First-principles data

Compound, Symmetry, Theory, Remark, CBM effective mass [m_0]
orthorhombic MgGeZn₂O₄, Pmm2, rVV10, -, 0.65
monoclinic Cs₂MgPbSe₃S, Cm, r²SCAN, doubtful, 1.40
tetragonal ordered CsMgP₀.₅As₀.₅, P4mm, HSE, -, 0.40
Ca2MgS3, P-3m1, vdW-DF-C09, -, 0.42
B5P3AsSb, R3m, HSE, -, 0.31
monoclinic CaMg₃O₂S₂, C2, r²SCAN, -, 0.31
In2GaAl3P6, C222, BEEF-vdW, -, 0.38
monoclinic AcLaTl₂Se₂S₂, P2/m, LAK, doubtful, 1.22
CsH2SI, Pmma, GGA-PBEsol, -, 0.45
triclinic ordered CuIn₀.₅Ga₀.₅TeSe, P1, r²SCAN, -, 0.06
monoclinic Al₂ZnSnN₄, Pm, r²SCAN, -, 0.20
monoclinic ordered Ba₀.₂₅Sr₀.₅Ca₀.₂₅Se₀.₂₅S₀.₇₅, Pm, SG4, doubtful, 0.41
Ba4ClF7, Pm, GGA-PBEsol, -, 0.49
SrBaZnN2, I4mm, GLLB-SC, doubtful, 0.44
PbWO5, Cm, AM05, -, 0.59
Pb5ZnSe2Te4, P3m1, r2SCAN+SOC, -, 0.48